Simulation summary

free-standing (001) slab of monoclinic (P21/c) HfO2 with 6 cation layers, 2-by-1 cell, both faces clean; r²SCAN+rVV10 (remark: not checked against measurements; the k-mesh can miss a band edge); electron affinity (from the bulk band edge, mean of both faces) 3.23 eV